According to PBEsol on r2SCAN+rVV10 geometries, a freestanding (1̄11)-oriented monoclinic HfO₂ (P21/c) thin film with a thickness of 6 cation layers (with 2 H2O taken up on each face, doped with 1 Si for Hf per 44 Å² cell, dopants in the outermost cation layer) (remark: the same calculation in r2SCAN+rVV10 missed its lab check; includes a lasting rearrangement of the host) has a segregation energy E_seg with respect to the middle of the film (negative values favor segregation) of -1.153 eV per Si.
At the r2SCAN with HSE06 band edges level, a Pd(Ti) center in tetragonal BaTiO₃ (in the growth that favours it most, with chemical potentials relative to the elements of -0.08 eV for Pd and -8.63 eV for Ti) (remark: the perfect host is probably unstable at 0 K; not converged with the cell's size; a lower state may be missing; the defect may not keep this charge in a larger cell; not checked against measurements) shows a formation energy E_f of the defect with charge -4 for a Fermi level at the top of the valence band of 11.04 eV.